DFT results

Compound & Functional & Minimum interfacial distance [Å] & Interface dipole [eV] \\
\hline
C2/m CuAl(001) on I-42d AgGaS2(101) & r2SCAN+rVV10 & 2.26 & -0.254 \\
SrBiO3(010) (P2_1/c) with a TiAl(110) (P4/mmm) overlayer & r2SCAN+rVV10 & 1.80 & -0.153 \\